Computed values

Crystal & Symmetry & Case & Theory & Result \\
\hline
NaCl-type NpTe & - & - & DFT-LDA & density of states within about 0.4 eV of the Fermi level 3.619 states/eV per atom; spin polarisation near the Fermi level 86.44 %; largest spin moment on one atom 3.849 μB \\
Sc₈PdCu₂ & C2/m & neutral Cu_Sc defect (site 1 of 4), 33-atom cell & r²SCAN+D3(BJ)-ATM & density of states within about 0.4 eV of the Fermi level 0.813 states/eV per atom \\